| crystal | symmetry | case | functional | remark | result | experiment |
|---|---|---|---|---|---|---|
| CdHg3S3Te | R3m | - | GGA-PBEsol | - | shear modulus (Hill average) 14.45 GPa; Young's modulus (Hill average) 39.77 GPa; elastic constant C11 76.06 GPa; elastic constant C12 42.73 GPa; elastic constant C13 40.50 GPa; elastic constant C33 84.48 GPa | - |
| Sc4Ag2TlAl | R-3m | - | PET-OMat-S (machine-learned potential) | - | shear modulus (Hill average) 31.49 GPa; Young's modulus (Hill average) 82.76 GPa; elastic constant C11 132.1 GPa; elastic constant C12 51.42 GPa; elastic constant C13 41.34 GPa; elastic constant C33 135.6 GPa | - |
| Zn5In2Se8 | I-4m2 | - | SevenNet-0 (machine-learned potential) | - | shear modulus (Hill average) 17.50 GPa; Young's modulus (Hill average) 45.81 GPa; elastic constant C11 68.33 GPa; elastic constant C12 19.88 GPa; elastic constant C13 32.52 GPa; elastic constant C33 53.07 GPa | - |
| TlGaF6 | R-3 | - | SevenNet-0 (machine-learned potential) | - | shear modulus (Hill average) 21.46 GPa; Young's modulus (Hill average) 50.20 GPa; elastic constant C11 48.50 GPa; elastic constant C12 -0.75 GPa; elastic constant C13 21.97 GPa; elastic constant C33 58.18 GPa | - |
| RhAu4 | Immm | - | SevenNet-l3i5 (machine-learned potential) | - | shear modulus (Hill average) 23.31 GPa; Young's modulus (Hill average) 66.42 GPa; Poisson's ratio (Hill average) 0.425; longitudinal speed of sound in a polycrystal 3.224 km/s; transverse speed of sound in a polycrystal 1.167 km/s; elastic Debye temperature 152.6 K | - |
| Ir6CdAl5 | Cmmm | - | PET-MAD-S 1.6 (machine-learned potential) | - | shear modulus (Hill average) 119.4 GPa; Young's modulus (Hill average) 301.2 GPa; Poisson's ratio (Hill average) 0.262; longitudinal speed of sound in a polycrystal 5.173 km/s; transverse speed of sound in a polycrystal 2.939 km/s; elastic Debye temperature 403.4 K | - |
| chalcopyrite CuInTe2 | - | - | r²SCAN | - | shear modulus (Hill average) 21.69 GPa; Young's modulus (Hill average) 56.73 GPa; elastic constant C11 67.21 GPa; elastic constant C12 40.51 GPa; elastic constant C13 40.04 GPa | Young's modulus 64 GPa (chalcopyrite, ultrasound) |
| PdNiCuSn | Pmmm | - | MACE-MPA-0 (machine-learned potential) | - | shear modulus (Hill average) 54.57 GPa; Young's modulus (Hill average) 144.3 GPa; Poisson's ratio (Hill average) 0.323; longitudinal speed of sound in a polycrystal 4.585 km/s; transverse speed of sound in a polycrystal 2.346 km/s; elastic Debye temperature 320.6 K | - |
| CaAgAs | P-6m2 | - | SevenNet-l3i5 (machine-learned potential) | - | shear modulus (Hill average) 15.42 GPa; Young's modulus (Hill average) 41.84 GPa; energy relative to the P63mc structure 77.79 meV/atom; Poisson's ratio (Hill average) 0.356; longitudinal speed of sound in a polycrystal 3.645 km/s; transverse speed of sound in a polycrystal 1.723 km/s | - |
| Sc3Au2Zn4 | C2/m | - | SevenNet-0 (machine-learned potential) | - | shear modulus (Hill average) 19.69 GPa; Young's modulus (Hill average) 55.19 GPa; Poisson's ratio (Hill average) 0.401; longitudinal speed of sound in a polycrystal 3.863 km/s; transverse speed of sound in a polycrystal 1.568 km/s; elastic Debye temperature 200.9 K | - |
| CoPd3 | P4/nmm | same cell size and shape as CoNi3 | r²SCAN | doubtful | shear modulus (Hill average) 184.3 GPa; Young's modulus (Hill average) 506.7 GPa; elastic constant C11 1054 GPa; elastic constant C12 396.7 GPa; elastic constant C13 592.9 GPa; elastic constant C33 810.6 GPa | - |
| Sc4AuAg2Cd | R-3m | - | PET-OMAD-S (machine-learned potential) | - | shear modulus (Hill average) 32.34 GPa; Young's modulus (Hill average) 86.42 GPa; elastic constant C11 142.3 GPa; elastic constant C12 68.19 GPa; elastic constant C13 52.13 GPa; elastic constant C33 160.3 GPa | - |